r²SCAN run on In-doped Σ13 (31-40)[0001] symmetric tilt grain boundary in hcp Ru, substituting for Ru 2.5 Å from the boundary plane, one solute atom per 0.83 nm² (remark: this method missed its lab check) finished: segregation energy from a substitutional site in bulk Ru (negative if bound) = -0.64 eV